Relaxed structures from a DFT study of these cases:
- an O vacancy with added H near the interface of amorphous HfO2 on monolayer MoS2
- an O vacancy near the interface of amorphous HfO2 on monolayer MoS2

They can include metastable forms and reference structures, such as a clean host or a free molecule. Learned potentials proposed many of the starting structures, and made any amorphous part.

A periodic cell (H9Hf46Mo16O95S32, charge +1), relaxed in r2SCAN+rVV10:
198
Lattice="12.6898 0 0 0 10.9897 0 0 0 19.6023" pbc="T T T"
S 2.29 1.77 1.344
S 0.675 10.007 1.335
S 11.753 1.738 1.365
S 0.699 4.486 1.378
S 2.287 7.246 1.442
S 11.762 7.227 1.402
S 10.141 10.005 1.424
S 5.428 1.766 1.511
S 8.549 1.775 1.52
S 3.846 4.521 1.484
S 10.15 4.49 1.468
S 8.546 7.244 1.545
S 3.876 10.044 1.452
S 6.985 10.033 1.541
S 6.992 4.527 1.557
S 5.431 7.294 1.585
Mo 0.713 0.86 2.859
Mo 2.248 3.533 2.937
Mo 11.802 3.568 2.948
Mo 11.786 9.095 2.926
Mo 10.203 0.844 2.984
Mo 3.773 0.886 2.979
Mo 0.678 6.325 2.956
Mo 10.194 6.334 3.01
Mo 2.247 9.121 2.955
Mo 6.995 0.857 3.108
Mo 5.392 3.587 3.081
Mo 8.598 3.594 3.078
Mo 3.818 6.346 3.065
Mo 6.991 6.346 3.131
Mo 5.397 9.124 3.095
Mo 8.592 9.095 3.055
S 11.897 1.743 4.466
S 0.693 4.448 4.499
S 11.807 7.272 4.489
S 10.244 9.995 4.52
S 0.691 10.079 4.469
S 8.662 1.748 4.631
S 5.311 1.762 4.622
S 3.749 4.456 4.585
S 10.252 4.499 4.567
S 2.202 7.294 4.55
S 8.638 7.258 4.629
S 7 10.005 4.645
S 3.728 10.092 4.569
S 6.995 4.488 4.657
S 5.371 7.276 4.663
H 8.284 9.881 6.727
S 2.235 2.209 6.759
H 8.62 3.261 7.135
H 10.894 7.342 7.062
O 11.618 10.541 7.236
O 11.501 2.414 7.327
O 8.834 10.429 7.295
Hf 10.265 0.932 7.427
H 6.032 5.312 7.374
O 11.78 7.394 7.44
O 6.476 6.165 7.516
O 3.336 6.433 7.56
O 5.063 3.758 7.799
O 1.187 4.659 7.768
O 8.535 2.669 7.9
O 3.99 9.637 7.862
O 1.61 9.641 7.965
Hf 3.267 4.556 8.162
Hf 2.779 0.341 8.315
O 4.851 0.95 8.275
Hf 0.381 2.793 8.373
Hf 12.36 9.203 8.428
O 10.879 4.717 8.493
O 7.232 8.798 8.503
Hf 6.334 2.464 8.614
Hf 12.487 5.811 8.618
Hf 2.979 8.025 8.642
Hf 5.669 10.066 8.862
O 0.994 7.442 9.092
O 7.2 0.509 9.208
O 0.807 1.067 9.241
O 10.115 0.561 9.344
Hf 6.911 6.844 9.265
O 8.865 6.254 9.416
O 10.42 8.698 9.446
Hf 8.783 9.856 9.406
O 7.167 4.302 9.573
O 4.968 7.869 9.559
O 3.033 2.9 9.73
Hf 9.304 4.217 9.675
H 3.895 2.471 9.922
O 0.55 4.002 10.124
O 3.276 5.428 10.077
O 2.874 0.034 10.304
O 0.146 9.626 10.362
O 5.65 2.398 10.483
O 11.91 6.394 10.499
O 10.911 3.016 10.561
O 2.759 8.154 10.787
O 5.496 10.435 10.786
O 8.306 2.52 10.925
O 8.147 8.37 10.857
Hf 9.915 7.196 10.976
O 6.192 6.096 11.101
Hf 0.89 0.425 11.185
Hf 0.574 7.84 11.227
Hf 10.039 1.394 11.272
Hf 4.282 6.754 11.313
O 8.585 10.783 11.287
Hf 6.825 0.932 11.403
O 9.966 5.16 11.411
Hf 2.472 3.95 11.483
Hf 6.495 4.047 11.556
Hf 11.913 4.534 11.687
Hf 3.735 10.019 11.854
O 1.165 5.46 12.012
O 1.499 2.18 12.129
O 11.341 8.153 12.132
O 11.761 0.632 12.172
O 4.525 4.243 12.209
O 4.946 8.442 12.452
O 1.769 10.162 12.489
Hf 7.965 9.178 12.767
O 4.246 0.469 13.034
O 6.562 2.332 12.977
O 7.873 4.58 13.007
O 9.004 7.275 12.998
O 1.207 7.826 13.077
O 9.519 1.6 13.24
O 3.445 6.459 13.193
O 6.853 10.779 13.164
O 12.033 3.48 13.397
O 9.655 9.736 13.521
O 2.452 3.966 13.648
O 11.892 6.066 13.7
Hf 1.47 6.012 14.047
Hf 10.878 0.274 14.143
Hf 10.768 7.861 14.088
Hf 1.045 2.492 14.184
O 5.727 5.864 14.193
Hf 8.261 2.929 14.251
Hf 4.754 7.678 14.336
Hf 5.594 0.784 14.431
Hf 4.323 4.412 14.44
Hf 7.769 6.184 14.399
O 6.912 8.216 14.391
Hf 1.315 9.388 14.416
O 11.963 9.522 14.544
O 1.455 0.459 14.69
O 3.268 9.001 14.839
O 4.486 2.423 15.08
Hf 11.274 4.696 15.222
O 9.708 6.086 15.159
O 12.168 1.658 15.354
O 9.904 3.169 15.443
O 0.644 4.477 15.359
O 1.04 7.468 15.416
O 7.243 1.693 15.473
O 7.535 4.431 15.497
O 3.112 5.713 15.507
O 5.426 10.191 15.645
O 9.899 0.453 15.814
O 9.661 8.624 15.878
O 1.987 2.523 16.117
O 4.962 7.704 16.372
O 11.695 6.443 16.48
O 7.565 6.837 16.482
O 5 4.406 16.569
Hf 6.801 8.799 16.612
Hf 1.015 0.635 16.744
O 1.364 9.595 16.664
Hf 3.625 9.428 16.857
Hf 10.952 1.988 17.052
Hf 3.96 2.392 17.069
Hf 9.874 7.036 17.125
O 7.804 10.442 17.119
O 11.542 3.98 17.191
O 3.078 0.45 17.289
Hf 0.946 3.907 17.332
Hf 6.919 4.966 17.325
Hf 0.531 7.654 17.291
O 11.8 0.038 17.416
Hf 7.487 1.46 17.438
Hf 9.985 10.1 17.383
Hf 3.517 5.908 17.467
O 5.543 1.481 17.838
O 2.789 7.837 17.807
O 1.344 5.854 17.884
O 11.313 8.401 17.944
O 0.286 2.121 18.028
O 7.578 3.332 18.107
O 2.969 3.912 18.062
O 9.474 1.165 18.193
O 8.862 5.59 18.25
O 5.387 9.361 18.155
O 8.66 8.461 18.262
O 5.376 5.937 18.521
H 5.581 10.23 18.54
H 9.259 4.82 18.676
H 5.538 6.656 19.154
H 8.549 8.208 19.189

A periodic cell (H9Hf46Mo16O95S32, charge +1), relaxed in r2SCAN+rVV10:
198
Lattice="12.6898 0 0 0 10.9897 0 0 0 19.6023" pbc="T T T"
S 2.619 1.784 1.362
S 12.077 1.754 1.414
S 1.023 4.498 1.396
S 2.631 7.263 1.444
S 12.094 7.256 1.427
S 0.996 10.033 1.365
S 5.777 1.784 1.541
S 4.183 4.523 1.498
S 10.479 4.515 1.506
S 10.469 10.03 1.472
S 4.21 10.069 1.468
S 8.895 1.803 1.583
S 7.335 4.544 1.599
S 5.784 7.302 1.588
S 8.895 7.266 1.583
S 7.33 10.059 1.571
Mo 1.048 0.883 2.894
Mo 4.108 0.906 2.996
Mo 10.541 0.862 3.046
Mo 2.581 3.55 2.95
Mo 12.135 3.588 2.984
Mo 1.02 6.348 2.962
Mo 2.582 9.14 2.966
Mo 12.12 9.114 2.963
Mo 5.727 3.604 3.111
Mo 8.938 3.62 3.135
Mo 4.158 6.36 3.069
Mo 10.541 6.357 3.051
Mo 5.73 9.137 3.102
Mo 8.93 9.114 3.097
Mo 7.331 0.878 3.151
Mo 7.331 6.366 3.161
S 12.24 1.768 4.517
S 1.038 4.479 4.507
S 12.173 7.287 4.521
S 1.032 10.096 4.495
S 4.074 4.475 4.6
S 10.6 4.526 4.612
S 2.546 7.313 4.552
S 10.582 10.005 4.577
S 4.064 10.107 4.578
S 5.635 1.781 4.654
S 8.998 1.765 4.694
S 7.321 4.515 4.698
S 5.697 7.297 4.672
S 8.976 7.277 4.667
S 7.317 10.013 4.664
S 2.264 2.135 6.643
H 8.369 9.972 6.7
H 8.513 3.304 7.183
H 10.603 7.3 7.156
O 8.929 10.452 7.321
H 5.949 5.294 7.388
O 11.533 7.383 7.406
Hf 10.197 1.115 7.515
O 11.553 2.492 7.464
O 6.382 6.155 7.523
O 11.681 10.752 7.517
O 1.086 4.75 7.634
O 3.253 6.44 7.593
O 4.979 3.748 7.808
O 3.914 9.63 7.824
O 8.465 2.666 7.916
O 1.514 9.632 7.96
Hf 3.196 4.54 8.181
Hf 2.775 0.331 8.277
O 4.788 0.918 8.26
Hf 0.566 2.902 8.352
O 10.545 4.855 8.374
Hf 12.233 9.097 8.406
H 12.633 0.504 8.498
O 7.182 8.811 8.488
Hf 12.286 5.75 8.589
Hf 2.841 8.044 8.601
Hf 6.21 2.448 8.654
Hf 5.596 10.027 8.855
O 0.849 7.401 9.017
O 0.596 0.969 9.139
O 7.113 0.491 9.211
Hf 6.8 6.855 9.267
O 9.978 0.656 9.402
Hf 8.7 9.908 9.418
O 2.465 3.03 9.529
O 8.722 6.326 9.477
O 10.335 8.744 9.457
O 7.066 4.311 9.577
O 4.891 7.926 9.554
Hf 9.186 4.283 9.683
O 0.118 4.161 9.908
O 3.31 5.366 10.106
O 2.723 0.08 10.283
O 0.042 9.608 10.315
O 5.547 2.395 10.507
O 11.779 6.449 10.481
O 10.71 3.078 10.636
O 2.634 8.146 10.722
O 5.37 10.448 10.768
O 8.045 8.427 10.88
O 8.144 2.521 10.988
Hf 9.811 7.244 10.998
O 6.076 6.094 11.115
Hf 0.764 0.385 11.204
Hf 0.465 7.84 11.19
Hf 9.903 1.438 11.329
Hf 4.189 6.811 11.282
O 8.479 10.81 11.324
Hf 6.706 0.932 11.426
Hf 2.53 3.863 11.423
O 9.853 5.23 11.43
Hf 6.42 4.03 11.567
Hf 11.788 4.568 11.692
Hf 3.637 10.059 11.835
O 1.121 5.304 11.947
O 1.369 2.172 12.053
O 11.65 0.616 12.174
O 11.262 8.176 12.158
O 4.463 4.117 12.261
O 4.796 8.467 12.459
O 1.641 10.124 12.456
Hf 7.877 9.185 12.79
O 4.12 0.48 13.041
O 6.459 2.305 13.026
O 7.789 4.556 13.027
O 8.904 7.282 13.014
O 1.133 7.768 13.027
O 3.362 6.411 13.134
O 6.716 10.751 13.171
O 9.421 1.581 13.301
O 11.918 3.441 13.383
O 9.572 9.722 13.542
O 11.8 6.015 13.623
O 2.383 3.894 13.657
Hf 1.403 5.949 13.988
Hf 0.94 2.475 14.148
Hf 10.682 7.825 14.102
Hf 10.796 0.245 14.157
O 5.629 5.827 14.186
Hf 8.148 2.906 14.285
Hf 4.64 7.629 14.325
Hf 5.491 0.766 14.449
Hf 4.243 4.351 14.445
Hf 7.664 6.166 14.398
O 6.789 8.192 14.385
Hf 1.22 9.334 14.393
O 1.328 0.426 14.649
O 11.874 9.479 14.571
O 3.178 8.992 14.821
O 4.391 2.383 15.122
O 9.602 6.039 15.139
Hf 11.179 4.662 15.182
O 0.552 4.453 15.323
O 12.068 1.646 15.357
O 0.985 7.419 15.365
O 7.134 1.662 15.509
O 9.799 3.15 15.469
O 7.422 4.412 15.513
O 3.041 5.701 15.469
O 5.324 10.185 15.671
O 9.806 0.425 15.821
O 9.539 8.595 15.878
O 1.883 2.49 16.103
O 11.594 6.479 16.356
O 4.856 7.679 16.352
O 7.471 6.817 16.485
O 4.9 4.384 16.587
Hf 6.698 8.775 16.605
O 1.262 9.566 16.622
Hf 0.902 0.611 16.714
Hf 3.525 9.409 16.84
Hf 10.847 1.978 17.05
Hf 3.848 2.359 17.097
Hf 9.778 7.005 17.111
O 7.704 10.41 17.134
O 11.449 3.991 17.166
Hf 0.437 7.633 17.238
O 2.962 0.42 17.285
Hf 0.848 3.885 17.301
Hf 6.816 4.946 17.339
O 11.703 0.011 17.412
Hf 3.418 5.892 17.444
Hf 9.888 10.073 17.381
Hf 7.369 1.427 17.473
O 1.231 5.837 17.837
O 2.682 7.818 17.779
O 5.425 1.454 17.88
O 11.225 8.35 17.931
O 0.172 2.108 18.003
O 7.464 3.307 18.123
O 2.859 3.903 18.056
O 9.374 1.14 18.195
O 5.288 9.301 18.153
O 8.773 5.562 18.251
O 8.589 8.432 18.276
O 5.27 5.956 18.513
H 5.481 10.154 18.57
H 9.169 4.791 18.675
H 5.449 6.697 19.114
H 8.53 8.172 19.206

A periodic cell (H9Hf46Mo16O95S32, charge +3), relaxed in HSE06+D3(BJ):
198
Lattice="12.6898 0 0 0 10.9897 0 0 0 19.6023" pbc="T T T"
S 7.722 1.489 1.546
S 7.723 6.978 1.531
S 10.927 6.964 1.514
S 9.333 9.75 1.532
S 12.535 9.753 1.524
S 1.41 1.496 1.591
S 4.557 1.501 1.587
S 10.934 1.498 1.571
S 2.982 4.233 1.615
S 6.137 4.226 1.571
S 9.337 4.216 1.552
S 12.524 4.218 1.567
S 1.417 6.979 1.557
S 4.55 6.997 1.594
S 3.001 9.749 1.564
S 6.141 9.749 1.572
Mo 10.94 8.811 3.034
Mo 2.985 0.575 3.126
Mo 6.153 0.578 3.112
Mo 9.319 0.579 3.072
Mo 12.511 0.566 3.11
Mo 1.399 3.318 3.143
Mo 4.572 3.322 3.136
Mo 7.741 3.32 3.085
Mo 10.92 3.33 3.106
Mo 2.984 6.072 3.13
Mo 6.157 6.069 3.096
Mo 9.321 6.067 3.057
Mo 12.509 6.066 3.076
Mo 1.409 8.816 3.08
Mo 4.574 8.825 3.115
Mo 7.739 8.81 3.065
S 7.746 1.496 4.628
S 10.885 1.48 4.622
S 6.178 4.245 4.639
S 9.32 4.255 4.62
S 12.492 4.261 4.643
S 1.386 6.992 4.633
S 4.587 6.991 4.648
S 7.755 6.992 4.606
S 10.899 6.984 4.571
S 2.979 9.72 4.644
S 6.178 9.727 4.644
S 9.348 9.701 4.554
S 12.51 9.706 4.588
S 1.392 1.474 4.671
S 4.572 1.485 4.663
S 2.99 4.247 4.688
H 11.414 8.05 6.585
H 8.955 10.011 6.68
H 8.813 3.487 7.117
O 12.134 7.941 7.212
O 11.803 10.781 7.204
H 6.213 5.465 7.3
O 8.973 10.676 7.377
Hf 10.501 1.158 7.453
O 11.765 2.672 7.477
O 6.792 6.224 7.454
O 3.316 6.493 7.545
H 11.187 4.11 7.679
O 5.183 3.939 7.829
O 8.768 2.893 7.881
O 1.925 9.873 7.895
O 1.15 4.785 8.004
O 4.306 9.783 7.956
O 5.101 1.173 8.118
O 2.559 2.594 8.118
O 10.916 4.953 8.149
Hf 3.376 4.633 8.164
Hf 3.083 0.558 8.343
Hf 12.57 6.239 8.295
Hf 0.025 9.615 8.503
Hf 6.522 2.691 8.644
Hf 3.215 8.161 8.565
O 7.487 8.883 8.588
Hf 6.089 10.36 8.611
Hf 0.607 2.859 8.735
O 1.158 7.68 8.969
O 7.435 0.797 9.216
O 0.856 0.923 9.241
Hf 7.097 6.889 9.235
O 10.396 0.659 9.367
O 9.102 6.35 9.443
O 5.104 7.574 9.428
Hf 9.105 9.944 9.443
O 10.733 8.801 9.462
O 7.373 4.464 9.587
Hf 9.479 4.348 9.688
O 3.566 5.076 10.122
O 3.153 0.247 10.261
O 11.249 3.155 10.328
O 12.214 6.321 10.259
O 5.898 2.541 10.512
O 1.041 3.578 10.546
O 0.5 9.668 10.504
O 5.781 10.401 10.545
O 2.999 8.144 10.66
O 8.639 2.765 10.914
O 8.494 8.488 10.893
Hf 10.176 7.261 10.972
Hf 10.276 1.57 11.233
O 6.426 6.173 11.159
Hf 0.856 7.792 11.167
Hf 1.177 0.49 11.263
Hf 4.508 6.764 11.258
O 8.81 10.957 11.252
Hf 6.929 0.967 11.402
O 10.287 5.225 11.396
Hf 6.769 4.13 11.627
Hf 2.785 3.925 11.719
Hf 12.24 4.585 11.706
Hf 4.085 10.134 11.754
O 1.468 5.532 11.983
O 12.05 0.801 12.124
O 11.68 8.054 12.071
O 2.069 2.082 12.332
O 4.836 4.232 12.358
O 5.131 8.482 12.359
O 2.207 10.273 12.503
O 4.882 0.634 12.697
Hf 8.304 9.271 12.778
O 6.926 2.404 12.973
O 8.171 4.676 13.034
O 9.322 7.353 13.006
O 1.514 7.903 13.015
O 9.832 1.714 13.21
O 3.73 6.484 13.191
O 7.197 10.841 13.179
O 12.405 3.495 13.336
O 10.033 9.799 13.433
O 2.704 4.083 13.742
O 12.208 6.084 13.697
Hf 11.18 0.372 14.102
Hf 1.744 6.1 14.062
Hf 11.089 7.924 14.068
O 6.017 5.943 14.246
Hf 1.367 2.512 14.262
Hf 8.566 3.016 14.262
Hf 5.041 7.75 14.287
O 7.188 8.292 14.338
Hf 5.938 0.897 14.423
Hf 8.07 6.273 14.414
Hf 1.625 9.446 14.391
O 12.283 9.612 14.439
Hf 4.618 4.509 14.523
O 1.768 0.492 14.74
O 3.564 9.058 14.829
O 4.74 2.456 15.085
O 10.023 6.171 15.155
O 12.465 1.698 15.349
Hf 11.572 4.769 15.259
O 10.221 3.236 15.423
O 0.922 4.524 15.391
O 1.267 7.55 15.388
O 7.522 1.78 15.483
O 7.844 4.518 15.51
O 3.383 5.81 15.544
O 5.7 10.306 15.595
O 10.198 0.512 15.768
O 10.028 8.684 15.839
O 2.261 2.556 16.165
O 5.249 7.818 16.322
O 11.992 6.462 16.52
O 7.86 6.942 16.466
O 5.281 4.459 16.591
Hf 7.051 8.893 16.572
O 1.651 9.626 16.666
Hf 1.297 0.66 16.782
Hf 3.89 9.46 16.851
Hf 11.24 2.034 17.045
Hf 4.241 2.41 17.1
Hf 10.18 7.107 17.131
O 8.089 10.511 17.072
O 11.818 4.015 17.207
O 3.35 0.488 17.326
Hf 7.219 5.053 17.329
Hf 0.819 7.693 17.301
Hf 10.263 10.164 17.33
O 12.07 0.083 17.405
Hf 1.213 3.947 17.359
Hf 7.76 1.529 17.471
Hf 3.781 5.933 17.506
O 3.066 7.867 17.809
O 5.824 1.527 17.884
O 1.627 5.883 17.914
O 11.625 8.442 17.946
O 0.541 2.157 18.039
O 7.839 3.407 18.103
O 3.254 3.942 18.072
O 5.652 9.463 18.11
O 9.743 1.218 18.164
O 9.155 5.651 18.226
O 8.98 8.533 18.237
O 5.675 6.047 18.505
H 5.816 10.343 18.473
H 9.534 4.884 18.663
H 5.838 6.77 19.116
H 8.868 8.417 19.182

A periodic cell (H9Hf46Mo16O95S32, charge +2, net moment 1 μB), relaxed in HSE06+D3(BJ):
198
Lattice="12.6898 0 0 0 10.9897 0 0 0 19.6023" pbc="T T T"
S 0.323 9.939 1.437
S 11.421 1.65 1.453
S 8.207 1.672 1.506
S 0.36 4.415 1.483
S 9.831 4.39 1.501
S 8.201 7.148 1.531
S 11.418 7.144 1.461
S 1.915 7.187 1.518
S 6.637 9.928 1.548
S 9.816 9.917 1.473
S 3.522 9.969 1.527
S 1.922 1.687 1.577
S 5.045 1.661 1.552
S 3.464 4.447 1.554
S 6.622 4.42 1.554
S 5.059 7.21 1.593
Mo 0.296 0.746 2.986
Mo 9.828 0.757 3.008
Mo 8.238 3.497 3.047
Mo 11.449 3.483 3.015
Mo 9.828 6.241 3.014
Mo 0.312 6.254 3.026
Mo 1.9 9.047 3.026
Mo 8.24 8.994 3.043
Mo 11.433 8.996 2.98
Mo 3.482 0.761 3.092
Mo 6.66 0.76 3.085
Mo 1.888 3.523 3.063
Mo 5.041 3.499 3.092
Mo 3.475 6.283 3.097
Mo 6.64 6.253 3.097
Mo 5.067 9.023 3.109
S 11.44 1.656 4.536
S 11.404 7.175 4.513
S 0.315 9.946 4.532
S 9.863 9.897 4.516
S 5.066 1.669 4.617
S 8.273 1.676 4.584
S 0.304 4.413 4.57
S 3.453 4.436 4.613
S 6.658 4.406 4.615
S 9.856 4.41 4.559
S 1.861 7.216 4.587
S 5.064 7.184 4.647
S 8.267 7.162 4.592
S 3.445 9.942 4.611
S 6.684 9.916 4.624
S 2.107 1.805 6.325
H 3.314 2.4 6.394
H 8.852 10.01 6.689
H 11.004 7.361 7.064
H 8.845 3.343 7.158
O 11.682 10.6 7.212
O 8.932 10.701 7.345
H 6.142 5.366 7.38
O 11.904 7.45 7.385
O 11.831 2.515 7.457
O 6.54 6.234 7.528
Hf 10.496 1.121 7.567
O 1.38 4.687 7.647
O 3.42 6.575 7.587
O 5.09 3.782 7.737
O 8.774 2.736 7.906
O 4.085 9.723 7.877
O 1.704 9.701 7.962
O 4.908 1.018 8.25
Hf 3.405 4.711 8.254
Hf 2.899 0.374 8.388
O 10.825 4.949 8.376
Hf 12.431 9.241 8.381
Hf 0.748 2.883 8.505
O 7.349 8.909 8.5
Hf 12.573 5.806 8.588
Hf 3.039 8.137 8.649
Hf 6.369 2.527 8.662
Hf 5.777 10.146 8.865
O 1.072 7.477 9.058
O 7.267 0.612 9.23
O 0.943 1.036 9.224
Hf 6.993 6.97 9.253
O 10.28 0.629 9.438
O 2.745 3.052 9.415
O 8.892 6.343 9.447
O 10.498 8.768 9.389
Hf 8.897 9.972 9.414
O 7.273 4.285 9.542
Hf 9.412 4.326 9.629
O 5.078 7.977 9.568
O 0.357 4.202 9.94
O 3.489 5.415 10.144
O 2.974 0.035 10.334
O 0.209 9.668 10.321
O 5.732 2.459 10.518
O 12.015 6.483 10.473
O 10.92 3.12 10.607
O 2.849 8.168 10.765
O 5.579 10.489 10.788
Hf 10.014 7.274 10.948
O 8.258 8.466 10.857
O 8.354 2.568 11.02
O 6.286 6.122 11.061
Hf 0.964 0.421 11.181
Hf 0.66 7.916 11.184
Hf 10.109 1.49 11.337
Hf 4.409 6.855 11.305
O 8.671 10.861 11.301
Hf 6.9 0.99 11.433
Hf 2.753 3.86 11.445
O 10.059 5.271 11.385
Hf 6.649 4.076 11.559
Hf 11.989 4.617 11.712
Hf 3.853 10.075 11.9
O 1.615 2.195 12.048
O 1.34 5.269 11.978
O 11.439 8.205 12.123
O 11.861 0.68 12.184
O 4.681 4.18 12.255
O 5.042 8.484 12.469
O 1.845 10.126 12.453
Hf 8.078 9.22 12.774
O 6.66 2.355 13.035
O 8 4.597 13.033
O 9.095 7.32 12.99
O 1.308 7.771 13.024
O 4.345 0.523 13.062
O 3.572 6.458 13.15
O 6.938 10.796 13.169
O 9.628 1.61 13.302
O 12.126 3.462 13.371
O 9.77 9.754 13.528
O 2.623 3.896 13.65
O 11.988 6.033 13.606
Hf 1.62 5.968 13.981
Hf 11.006 0.273 14.146
Hf 1.149 2.492 14.141
Hf 10.87 7.866 14.06
O 5.843 5.865 14.184
Hf 8.361 2.944 14.284
Hf 4.859 7.658 14.334
Hf 4.467 4.376 14.446
Hf 7.88 6.205 14.402
O 7.005 8.232 14.389
Hf 1.419 9.347 14.381
Hf 5.721 0.801 14.456
O 12.077 9.504 14.532
O 1.522 0.438 14.647
O 3.388 9.017 14.804
O 4.617 2.411 15.135
O 9.825 6.097 15.13
Hf 11.392 4.692 15.178
O 0.764 4.458 15.3
O 12.279 1.667 15.35
O 1.183 7.434 15.36
O 7.354 1.701 15.519
O 10.013 3.191 15.455
O 7.64 4.455 15.512
O 3.247 5.704 15.466
O 5.533 10.213 15.671
O 10.024 0.452 15.82
O 9.787 8.628 15.878
O 2.089 2.493 16.091
O 11.817 6.449 16.404
O 5.059 7.717 16.357
O 7.669 6.862 16.483
O 5.109 4.418 16.589
Hf 6.891 8.822 16.598
O 1.478 9.577 16.619
Hf 1.112 0.623 16.706
Hf 3.717 9.414 16.835
Hf 11.064 1.993 17.041
Hf 4.062 2.357 17.094
Hf 10.009 7.036 17.105
O 11.671 3.986 17.154
Hf 0.657 7.629 17.233
O 7.913 10.437 17.159
O 3.168 0.434 17.293
Hf 1.055 3.884 17.281
Hf 7.026 4.986 17.33
O 11.912 0.035 17.414
Hf 3.619 5.881 17.437
Hf 10.102 10.1 17.368
Hf 7.592 1.467 17.485
O 1.455 5.824 17.846
O 2.887 7.816 17.789
O 5.646 1.483 17.902
O 11.465 8.367 17.927
O 0.39 2.116 18.009
O 3.068 3.89 18.046
O 7.667 3.35 18.125
O 9.586 1.179 18.197
O 8.989 5.592 18.231
O 5.468 9.357 18.154
O 8.832 8.45 18.274
O 5.467 5.97 18.524
H 5.655 10.237 18.505
H 9.375 4.803 18.617
H 5.607 6.762 19.052
H 8.7 8.21 19.194
